Computed values

Q: What does TPSS give for intermetallic Cu5Au4Zn3 (P321) (remark: doubtful: it includes the strain energy of another functional's geometry)?
A: The alloy formation enthalpy from the P-6m2 parent compounds Cu3Zn and Au3Zn is 2.901 meV per atom.